Formula & Space group & Theory & Static dielectric constant \\
\hline
Na2AsPS4 & P1 & r²SCAN+D3(BJ) & 8 \\
Be₂CuInS₄ & I4̄2m & DFT-PBEsol & 10 \\